DFT results

1. (111)-oriented CdF2 surface, reaction Cd* + F* + H2(g) → CdH* + HF(g) at a top Cd atom (originally bonded to 7 F), cell area 1.50 nm²: HSE06-D3(BJ)//r2SCAN+rVV10 (remark: not checked against measurements; a state may be metastable) energy of reaction for ligand uptake 1.22 eV
2. amorphous Ga-Zn mixed oxide with a molar Ga-to-Zn ratio of 1:5, O atom (bonded to 4 Zn; 3.07 Å from the defect) (the higher in coupling of 2 such) at interstitial H (charge -1; as H on metal; nearest metals Zn at 1.6 Å, Zn at 1.7 Å, Zn at 2.8 Å, Zn at 3.1 Å and Zn at 3.2 Å): r²SCAN (remark: such values missed their lab check; a learned potential made the glass; usually not the lowest form at this charge; includes a lasting rearrangement of the glass) ¹⁷O quadrupole coupling C_Q (eQV_zz/h) -1.72 MHz, η_Q 0.70